Task: estimate the DFT (r2SCAN) result for W (Im-3m) (in shear on (112) along [11-1], other stresses relaxed).
Answer: length of the most stretched W–W bond at 0% shear strain 2.743 Å, length of the most stretched W–W bond at 1.4% shear strain 2.756 Å, length of the most stretched W–W bond at 3.5% shear strain 2.780 Å, length of the most stretched W–W bond at 7% shear strain 2.825 Å, length of the most stretched W–W bond at 10.5% shear strain 2.876 Å and length of the most stretched W–W bond at 14% shear strain 2.933 Å